CuNi2Sn in P4/mmm was studied in PET-OMat-S (machine-learned potential) (remark: doubtful: the cell and its end members may not have kept one structure), where its E_mix (ref. Ni3Sn and Cu3Sn, both Pm-3m) equals -14.73 meV atom⁻¹.